Computed values

Calculations on the (100) YAuO surface (P4/nmm, no. 129) (d_slab = 3.8 Å) with HISS+SOC yield a theoretical E_g of 2.7 eV. With DFT-HSE06, we obtain for the (100) surface of CaCo2B2N (I4/mmm) (3.4 Å film) a theoretical E_g of 0.0 eV. With DFT-PBEsol, we obtain for the (101) Ru₄NiAl₅ surface (P4/mmm, no. 123) (d_slab = 11.7 Å) a theoretical E_g of 0.0 eV. Calculations on Ga₃Al₃Sb₂PAs₃ (Cm, no. 8) with PBEsol+D3 yield a theoretical E_g of 0.9 eV. With SOGGA, we obtain for LaRuIrP₂ (P4/nmm, no. 129) a theoretical E_g of 0.0 eV. Calculations on MgNb₂Ir₂ (P4/mbm, no. 127) with DFT-HSE06 yield a theoretical E_g of 0.0 eV. With DFT-HSE06, we obtain for BeCN₂ (I4̄2d, no. 122) a theoretical E_g of 5.9 eV. With rVV10, we obtain for ZrScAl₆ (Fm3̄m, no. 225) a theoretical E_g of 0.0 eV. Calculations on WCr (P4/nmm, no. 129) with HSE12s yield a theoretical E_g of 0.0 eV. Calculations on the (110) surface of ZrTa2Nb3 (P4/mmm) (9.3 Å film) with TM yield a theoretical E_g of 0.0 eV. Calculations on the (110) surface of ZrRuIn (Cmcm) (8.1 Å film) with r2SCAN+SOC yield a theoretical E_g of 0.0 eV. With DFT-HSE06, we obtain for the (110) RhO₂ surface (Pa3̄, no. 205) (d_slab = 5.1 Å) a theoretical E_g of 0.0 eV. Calculations on LaCo₂P₂ (P4/nmm, no. 129) with DFT-HSE06 yield a theoretical E_g of 0.0 eV. Measurements on LaCo2P2 (I4/mmm) find a band gap of 0 eV (a metal, no gap). Calculations on Cr₈B₃C (P422, no. 89) with DFT-PBEsol yield a theoretical E_g of 0.0 eV. Calculations on a (100) film of TaWMo (about 13 Å thick, with Nb for the outermost Mo) with DFT-HSE06 yield a theoretical E_g of 0.0 eV. With DFT-PBEsol, we obtain for Fe6GaSi (P4/mmm) a theoretical E_g of 0.0 eV.